Calculations on Ge₂TeSe (space group R-3m) (gap: G0W0, wavelength: 1064, thickness: 500) with G0W0@r2SCAN yield a computed G0W0 band gap to which the spectrum is shifted of 0.48 eV.

With G0W0@r2SCAN, we obtain for MgTiCl6 (space group R3) (gap: G0W0, wavelength: 238, thickness: 500) a computed G0W0 band gap to which the spectrum is shifted of 4.44 eV.